Calculations on a surface Ti atom (bonded to 3 N, and to F of the adsorbate; 0.7 Å above the adsorbate-free surface's top heavy atom) beside adsorbed atomic F on TiN(111) slab capped by a complete layer of NH in place of the next N plane (surface coverage 1.08 nm⁻²) with r2SCAN ΔSCF on r2SCAN+rVV10 geometries (remark: its lab check passed, but had no case like this; an idealized termination; its calibration, in a metal, may not carry over; a bond of the surface opens) yield a Ti 2p3/2 BE (vs. E_F, one-point calibration to experiment) of 455.86 eV.
With PBEsol ΔSCF on r2SCAN+rVV10 geometries, we obtain for a surface Ti atom (bonded to 5 O, and to N of the adsorbate; 1.5 Å below the adsorbate-free surface's top heavy atom) beside intact adsorbed trimethyl(pyrrolidino)silane on hydroxylated anatase TiO2(001), with 4.7 terminal OH per nm² (coverage 0.78 per nm²) (remark: its lab check passed, but had no case like this; the real surface's full reconstruction is left out; its calibration, in a metal, may not carry over; at best metastable, as a reacted form is lower; less sure for a transition metal in a compound) a binding energy E_b of the titanium 2p3/2 level with respect to the vacuum level of the surface without adsorbates (calibrated to one measured line) of 462.87 eV.
With r2SCAN ΔSCF on r2SCAN+rVV10 geometries, we obtain for a Ti atom (in Cl3Ti; bonded to 3 Cl, and to 2 O of the surface) of the adsorbed product of the step O-H* + TiCl4 → O-TiCl3* + HCl on OH-terminated m-ZrO2(-111) (4.5 bridging OH nm⁻²) (surface coverage 0.75 nm⁻²) (remark: its lab check passed, but had no case like this; its calibration, in a metal, may not carry over; the product may have lower forms; less sure, as electrons probably drifted into a level that the hole pulls down; less sure for a transition metal in a compound) a binding energy E_b of the titanium 2p3/2 level with respect to the vacuum level of the surface without adsorbates (calibrated to one measured line) of 462.10 eV.
Calculations on a Ti atom (bonded to 4 Cl, and to As of the surface) of intact adsorbed TiCl4 on pristine GaAs (110) facet (surface coverage 0.74 nm⁻²) with r2SCAN ΔSCF on r2SCAN+rVV10 geometries (remark: its lab check passed, but had no case like this; its calibration, in a metal, may not carry over; less sure, as electrons probably drifted into a level that the hole pulls down; less sure for a transition metal in a compound) yield a binding energy E_b of the titanium 2p3/2 level with respect to the vacuum level of the surface without adsorbates (calibrated to one measured line) of 461.20 eV.
With PBEsol ΔSCF on r2SCAN+rVV10 geometries, we obtain for a surface Ti atom (bonded to 7 Si, and to N of the adsorbate; 0.1 Å above the adsorbate-free surface's top heavy atom; one of 2 alike) beside intact adsorbed Zr(NMe2)4 on clean C54-TiSi2(001) (surface coverage 0.64 nm⁻²) (remark: its lab check passed, but had no case like this; the thin slab distorts; the surface is metastable, as it has a lower form; its calibration, in a metal, may not carry over; a bond of the surface opens) a Ti 2p3/2 BE (vs. E_F, one-point calibration to experiment) of 454.03 eV.
With LAK ΔSCF on r2SCAN geometries, we obtain for a Ti atom (bonded to 1 O at 1.81 Å and 5 N at 2.04 to 2.21 Å; 2.7 Å from the defect's centre; in the electrode's outer plane) at H on O's site (2.0 Å into the monoclinic HfO2(010) from the electrode's outer plane) in a stack of m-HfO2(010) with TiN(001) top and bottom electrodes and 7.5 additional O atoms per nm² (remark: atoms' shifts narrowly missed their lab check; one small model of the interface; includes a wider rearrangement of the stack; atoms move off their sites) a Fermi-level-referenced Ti 2p3/2 binding energy (calibrated with one measured line) of 455.75 eV and a ΔE_B(Ti 2p) relative to the electrode-interior average without the defect of 0.73 eV.